DFT results

Crystal & Symmetry & Method & Result \\
\hline
calcium gold indium germanide (Ca2Au3InGe4) & #115 & r2SCAN meta-GGA & mean Bader charge on calcium atoms 1.46 e; mean Bader charge on gold atoms -0.97 e; mean Bader charge on indium atoms 0.47 e; mean Bader charge on germanium atoms -0.12 e \\
yttrium tin selenide (Y2SnSe4) & #12 & r²SCAN+rVV10 & mean Bader charge on yttrium atoms 1.95 e; mean Bader charge on tin atoms 1.01 e; mean Bader charge on selenium atoms -1.23 e \\
magnesium chromium fluoride (Mg2CrF6) & #136 & r²SCAN+U & mean Bader charge on magnesium atoms 1.80 e; mean Bader charge on chromium atoms 1.62 e; mean Bader charge on fluorine atoms -0.87 e \\
cerium silicide (CeSi2) & #141 & r2SCAN meta-GGA & mean Bader charge on cerium atoms 1.39 e; mean Bader charge on silicon atoms -0.69 e \\
Ta-Ni-Cu compound TaNiCu & #187 & r2SCAN meta-GGA & mean Bader charge on tantalum atoms 1.03 e; mean Bader charge on nickel atoms -0.60 e; mean Bader charge on copper atoms -0.43 e \\
Ba5H4S2 & #166 & r²SCAN+rVV10 & mean Bader charge on barium atoms 1.28 e; mean Bader charge on hydrogen atoms -0.81 e; mean Bader charge on sulfur atoms -1.46 e \\
HfAu4Zn3 & P4/mmm & r2SCAN meta-GGA & mean Bader charge on hafnium atoms 1.89 e; mean Bader charge on gold atoms -0.87 e; mean Bader charge on zinc atoms 0.53 e \\
rubidium thallium zinc fluoride (RbTl2Zn2F7) & #139 & r2SCAN meta-GGA & mean Bader charge on rubidium atoms 0.90 e; mean Bader charge on thallium atoms 0.87 e; mean Bader charge on zinc atoms 1.51 e; mean Bader charge on fluorine atoms -0.81 e \\
lanthanum gallium antimonide (La2GaSb) & #63 & r²SCAN+rVV10 & mean Bader charge on lanthanum atoms 1.47 e; mean Bader charge on gallium atoms -1.28 e; mean Bader charge on antimony atoms -1.65 e \\
Sr3RhGe3 & Cmcm & r2SCAN meta-GGA & mean Bader charge on strontium atoms 1.31 e; mean Bader charge on rhodium atoms -0.91 e; mean Bader charge on germanium atoms -1.01 e \\
Y-In compound YIn7 & #225 & r2SCAN meta-GGA & mean Bader charge on yttrium atoms 1.48 e; mean Bader charge on indium atoms -0.21 e \\
Mg2SbO2(AsO4) & #63 & r2SCAN meta-GGA & mean Bader charge on magnesium atoms 1.77 e; mean Bader charge on antimony atoms 1.95 e; mean Bader charge on arsenic atoms 2.89 e; mean Bader charge on oxygen atoms -1.40 e \\
strontium gallium fluoride (SrGaF6) & #166 & r2SCAN meta-GGA & mean Bader charge on strontium atoms 1.78 e; mean Bader charge on gallium atoms 2.20 e; mean Bader charge on fluorine atoms -0.66 e \\
La-Co-Ga compound LaCoGa & #14 & r2SCAN meta-GGA & mean Bader charge on lanthanum atoms 1.21 e; mean Bader charge on cobalt atoms -0.82 e; mean Bader charge on gallium atoms -0.39 e \\
Mg2FeSbO6 & #11 & r²SCAN+U & mean Bader charge on magnesium atoms 1.77 e; mean Bader charge on iron atoms 1.95 e; mean Bader charge on antimony atoms 3.05 e; mean Bader charge on oxygen atoms -1.42 e \\
Sc3Sb2O2 & C2/m & r2SCAN meta-GGA & mean Bader charge on scandium atoms 1.81 e; mean Bader charge on antimony atoms -1.30 e; mean Bader charge on oxygen atoms -1.42 e \\
Nb-Rh-Au compound NbRh2Au & #59 & r2SCAN meta-GGA & mean Bader charge on niobium atoms 1.50 e; mean Bader charge on rhodium atoms -0.43 e; mean Bader charge on gold atoms -0.64 e \\
Sr-Rh-Ir-In compound Sr2RhIrIn4 & #38 & r2SCAN meta-GGA & mean Bader charge on strontium atoms 1.35 e; mean Bader charge on rhodium atoms -1.20 e; mean Bader charge on iridium atoms -1.53 e; mean Bader charge on indium atoms 0.01 e \\
Zr-Ir-Zn-Ga compound ZrIr4Zn2Ga & #123 & r2SCAN meta-GGA & mean Bader charge on zirconium atoms 1.82 e; mean Bader charge on iridium atoms -0.93 e; mean Bader charge on zinc atoms 0.55 e; mean Bader charge on gallium atoms 0.83 e \\
calcium rhodium iridium germanide (Ca2RhIr3Ge4) & #115 & r2SCAN meta-GGA & mean Bader charge on calcium atoms 1.45 e; mean Bader charge on rhodium atoms -0.56 e; mean Bader charge on iridium atoms -1.20 e; mean Bader charge on germanium atoms 0.31 e \\
Lu-V-Al compound LuV2Al20 & #227 & r2SCAN meta-GGA & mean Bader charge on lutetium atoms 1.44 e; mean Bader charge on vanadium atoms -0.46 e; mean Bader charge on aluminum atoms -0.03 e \\
Y-Ag-Al compound YAg6Al6 & #71 & r2SCAN meta-GGA & mean Bader charge on yttrium atoms 1.64 e; mean Bader charge on silver atoms -0.90 e; mean Bader charge on aluminum atoms 0.63 e \\
Sc-Au-Zn compound ScAu2Zn & #123 & r2SCAN meta-GGA & mean Bader charge on scandium atoms 1.66 e; mean Bader charge on gold atoms -1.08 e; mean Bader charge on zinc atoms 0.50 e \\
magnesium nickel vanadium oxide (Mg14NiVO16) & #47 & r²SCAN+U & mean Bader charge on magnesium atoms 1.74 e; mean Bader charge on nickel atoms 1.25 e; mean Bader charge on vanadium atoms 1.44 e; mean Bader charge on oxygen atoms -1.70 e \\